When the orthorhombic AsPTa₂(010) surface (Imm2, no. 44) (6.8 Å thick film) is calculated with revPBE, the electronic density of states near the Fermi level (within about 0.2 eV) is 0.528 states/eV per atom.

We ran DFT (LDA) on fluorite-type CoSi2 (Fm-3m) and found that its electronic density of states near the Fermi level (within about 0.2 eV) is 0.353 states/eV per atom and its mean magnitude of the group velocity on the Fermi surface is 7.348 10⁵ m/s.

We ran optB88-vdW on orthorhombic PtSi (Pnma) and found that its electronic density of states near the Fermi level (within about 0.2 eV) is 0.223 states/eV per atom.

We ran DFT-PBEsol on the rutile-type chromium dioxide(100) surface (8.8 Å thick film) and found that its electronic density of states near the Fermi level (within about 0.2 eV) is 0.362 states/eV per atom, its spin polarization near the Fermi level is 100 % and its max. atomic spin moment ms is 1.740 Bohr magnetons.

We ran DFT-r2SCAN on orthorhombic CN₂NbTi₂ (Imm2, no. 44) and found that its electronic density of states near the Fermi level (within about 0.2 eV) is 0.348 states/eV per atom.

When a (001)-oriented slab of chromium metal (roughly 10 angstroms thick) is calculated with DFT-r2SCAN (remark: doubtful), the electronic density of states near the Fermi level (within about 0.2 eV) is 1.218 states/eV per atom.

We ran DFT-PBE on D1a Ni₄W and found that its electronic density of states near the Fermi level (within about 0.2 eV) is 0.945 states/eV per atom.

We ran DFT-r2SCAN on the monoclinic As₂Ga₂HfTi(100) surface (C2, no. 5) (8.9 Å thick film) and found that its electronic density of states near the Fermi level (within about 0.2 eV) is 0.555 states/eV per atom.

We ran optB86b-vdW on trigonal HfN₃Zr₂ (P3̄m1, no. 164) and found that its electronic density of states near the Fermi level (within about 0.2 eV) is 0.301 states/eV per atom.

We ran DFT-PBE on the hexagonal PbSi(112̄0) surface (P6₃mc, no. 186) (6.6 Å thick film) (remark: doubtful) and found that its electronic density of states near the Fermi level (within about 0.2 eV) is 0.450 states/eV per atom.

We ran DFT-PBE on the β-cobalt(110) surface (4.9 Å thick film) and found that its electronic density of states near the Fermi level (within about 0.2 eV) is 1.185 states/eV per atom, its spin polarization near the Fermi level is -72.88 % and its max. atomic spin moment ms is 1.836 Bohr magnetons.

We ran DFT (LDA) on the bcc tungsten(111) surface (10.1 Å thick film) and found that its electronic density of states near the Fermi level (within about 0.2 eV) is 0.586 states/eV per atom.

When a nanosheet of trigonal SeTeZr (P3m1, no. 156) (3-layer stack) is calculated with r2SCAN+D3(BJ), the electronic density of states near the Fermi level (within about 0.2 eV) is 0.093 states/eV per atom.

When the orthorhombic HfMoP₂(010) surface (Imm2, no. 44) (8.6 Å thick film) is calculated with DFT-PBE, the electronic density of states near the Fermi level (within about 0.2 eV) is 0.554 states/eV per atom.

When the MoPt2-type Pt₂V(010) surface (9.6 Å thick film) is calculated with revPBE, the electronic density of states near the Fermi level (within about 0.2 eV) is 1.195 states/eV per atom.

When trigonal In₂PSb (P3m1, no. 156) is calculated with DFT-r2SCAN, the electronic density of states near the Fermi level (within about 0.2 eV) is 0.027 states/eV per atom.

We ran DFT-PBE on the (0001) surface of 4H-Cu (P63/mmc) (10.5 Å film) and found that its electronic density of states near the Fermi level (within about 0.2 eV) is 0.337 states/eV per atom.

We ran DFT (LDA) on a (001) film of RuCoSi2 (about 9 Å thick, with Pd for the outermost Ru) and found that its electronic density of states near the Fermi level (within about 0.2 eV) is 0.637 states/eV per atom.

When a (100)-oriented slab of GeNi₂Si (roughly 9 angstroms thick) is calculated with DFT-PBE, the electronic density of states near the Fermi level (within about 0.2 eV) is 0.379 states/eV per atom.

We ran PW91 on the orthorhombic AsGaSc₂Ta₂(110) surface (F222, no. 22) (11.4 Å thick film) and found that its electronic density of states near the Fermi level (within about 0.2 eV) is 0.616 states/eV per atom.

We ran PW91 on the (110) surface of ScNbGa2 (P4/mmm) (4.1 Å film) and found that its electronic density of states near the Fermi level (within about 0.2 eV) is 0.818 states/eV per atom.

When the orthorhombic Si₄TiV(010) surface (Amm2, no. 38) (3.5 Å thick film) is calculated with AM05, the electronic density of states near the Fermi level (within about 0.2 eV) is 1.244 states/eV per atom.

We ran optB88-vdW on the monoclinic Al₂Ni(010) surface (P2₁/m, no. 11) (5.6 Å thick film) and found that its electronic density of states near the Fermi level (within about 0.2 eV) is 0.586 states/eV per atom.

We ran vdW-DF-cx on the orthorhombic NiPtZr₂(010) surface (Amm2, no. 38) (5.1 Å thick film) and found that its electronic density of states near the Fermi level (within about 0.2 eV) is 0.771 states/eV per atom.